DFT results

- gaseous W(CF3)Cl5, name: pentachloro(trifluoromethyl)tungsten: ωB97X-D3(BJ) largest Cl-W-Cl angle 172 degrees